Task: estimate the HSE result for a tin substitutional on sulfur (SnS) in cubic cadmium sulfide (space group F-43m).
Answer: distance from the Sn atom to its nearest neighbour, Cd (charge -1) 2.64 Å and displacement of the Sn atom from the lattice site (charge -1) 0.06 Å